At the r²SCAN level, polar orthorhombic (Pca21) Hf$_{0.25}$Zr$_{0.75}$O$_2$ with Ge on 3.12% of the cation sites (stress-free, one quasi-random Zr24Hf7GeO64 cell, single domain, axis 1 the long one and 3 along the polarization as counted from fluorite) (remark: not checked against measurements) shows an elastic stiffness constant C$_{44}$ of 84 GPa, an elastic stiffness constant C$_{55}$ of 74 GPa and an elastic stiffness constant C$_{66}$ of 113 GPa. According to r2SCAN+rVV10, orthorhombic Pca2_1 HfO$_2$ with Al and Ti on 12.5% and 6.25% of the cation sites and compensating V_O on 3.12% of the O sites (stress-free, one quasi-random Hf26Al4Ti2O62 cell, single domain, axis 1 the long one and 3 along the polarization as counted from fluorite) (remark: not checked against measurements; the polar phase is strongly distorted) has an elastic stiffness constant C$_{44}$ of 70 GPa, an elastic stiffness constant C$_{55}$ of 37 GPa and an elastic stiffness constant C$_{66}$ of 86 GPa. According to r²SCAN, polar Pca2₁ Hf$_{0.75}$Zr$_{0.25}$O$_2$ containing Ba on 3.12% of cation sites together with compensating O-site vacancies on 1.56% of O sites (stress-free, one quasi-random Hf23Zr8BaO63 cell, single domain, axis 1 the long one and 3 along the polarization as counted from fluorite) (remark: not checked against measurements) has an elastic stiffness constant C$_{44}$ of 90 GPa, an elastic stiffness constant C$_{55}$ of 83 GPa and an elastic stiffness constant C$_{66}$ of 118 GPa. At the GGA-PBEsol level, polar Pca2₁ ZrO$_2$ containing Sm on 6.25% of cation sites together with compensating O-site vacancies on 1.56% of O sites (stress-free, one quasi-random Zr30Sm2O63 cell, single domain, axis 1 the long one and 3 along the polarization as counted from fluorite) (remark: not checked against measurements) shows an elastic stiffness constant C$_{44}$ of 76 GPa, an elastic stiffness constant C$_{55}$ of 72 GPa and an elastic stiffness constant C$_{66}$ of 104 GPa. At the r²SCAN level, polar Pca2₁ ZrO$_2$ containing Al on 6.25% of cation sites together with compensating O-site vacancies on 1.56% of O sites ((001) film at +1% biaxial strain, one quasi-random Zr30Al2O63 cell, single domain, axis 1 the long one and 3 along the polarization as counted from fluorite) (remark: not checked against measurements; the polar phase is strongly distorted) shows an elastic stiffness constant C$_{44}$ of 67 GPa, an elastic stiffness constant C$_{55}$ of 40 GPa and an elastic stiffness constant C$_{66}$ of 75 GPa. According to r2SCAN+rVV10, O-deficient orthorhombic Pca2_1 Hf$_{0.5}$Zr$_{0.5}$O$_2$ with uncompensated vacancies on 4.69% of the O sites (stress-free, one quasi-random Hf16Zr16O61 cell, single domain, axis 1 the long one and 3 along the polarization as counted from fluorite) (remark: not checked against measurements) has an elastic stiffness constant C$_{44}$ of 92 GPa, an elastic stiffness constant C$_{55}$ of 95 GPa and an elastic stiffness constant C$_{66}$ of 134 GPa. According to r2SCAN+rVV10, cation–anion codoped Pca2₁ ZrO$_2$ (Nb on 6.25% of cation sites, N on 3.12% of anion sites) (stress-free, one quasi-random Zr30Nb2O62N2 cell, single domain, axis 1 the long one and 3 along the polarization as counted from fluorite) (remark: not checked against measurements) has an elastic stiffness constant C$_{44}$ of 87 GPa, an elastic stiffness constant C$_{55}$ of 87 GPa and an elastic stiffness constant C$_{66}$ of 123 GPa. According to GGA-PBEsol, polar Pca2₁ HfO$_2$ containing Dy on 18.8% of cation sites together with compensating O-site vacancies on 4.69% of O sites (stress-free, one quasi-random Hf26Dy6O61 cell, single domain, axis 1 the long one and 3 along the polarization as counted from fluorite) (remark: not checked against measurements; the polar phase is strongly distorted) has an elastic stiffness constant C$_{44}$ of 71 GPa, an elastic stiffness constant C$_{55}$ of 58 GPa and an elastic stiffness constant C$_{66}$ of 79 GPa. At the r2SCAN+rVV10 level, polar Pca2₁ Hf$_{0.5}$Zr$_{0.5}$O$_2$ containing Cr on 6.25% of cation sites together with compensating O-site vacancies on 1.56% of O sites (stress-free, one quasi-random Hf15Zr15Cr2O63 cell, single domain, axis 1 the long one and 3 along the polarization as counted from fluorite) (remark: not checked against measurements) shows an elastic stiffness constant C$_{44}$ of 88 GPa, an elastic stiffness constant C$_{55}$ of 80 GPa and an elastic stiffness constant C$_{66}$ of 123 GPa. According to LDA, polar orthorhombic HfO$_2$ (space group Pca2_1) with 6.25% of the cations replaced by Al and 6.25% by Ta ((001) film at 0% biaxial strain, one quasi-random Hf28Al2Ta2O64 cell, single domain, axis 1 the long one and 3 along the polarization as counted from fluorite) (remark: not checked against measurements) has an elastic stiffness constant C$_{44}$ of 91 GPa, an elastic stiffness constant C$_{55}$ of 90 GPa and an elastic stiffness constant C$_{66}$ of 130 GPa. According to r²SCAN, polar orthorhombic (Pca21) HfO2 with Nd on 12.5% of the cation sites and compensating vacancies on 3.12% of the O sites (stress-free, one quasi-random Hf28Nd4O62 cell, single domain, axis 1 the long one and 3 along the polarization as counted from fluorite) (remark: not checked against measurements; the polar phase is strongly distorted) has an elastic stiffness constant C$_{44}$ of 75 GPa, an elastic stiffness constant C$_{55}$ of 61 GPa and an elastic stiffness constant C$_{66}$ of 84 GPa. According to r²SCAN, polar orthorhombic (Pca21) Hf0.5Zr0.5O2 with Se on 3.12% of the anion sites (stress-free, one quasi-random Hf16Zr16O62Se2 cell, single domain, axis 1 the long one and 3 along the polarization as counted from fluorite) (remark: not checked against measurements) has an elastic stiffness constant C$_{44}$ of 60 GPa, an elastic stiffness constant C$_{55}$ of 84 GPa and an elastic stiffness constant C$_{66}$ of 122 GPa.